Calculated properties

crystal, symmetry, case, theory, electron affinity χ [eV]
HgZn2Te3(0 1 0) surface, "Imm2, no. 44", film 13.2 angstroms in thickness, r²SCAN, 3.85
Cd4HgSeTe4(0 1 0) surface, "Cm, no. 8", film 4.5 angstroms in thickness, TM, 3.45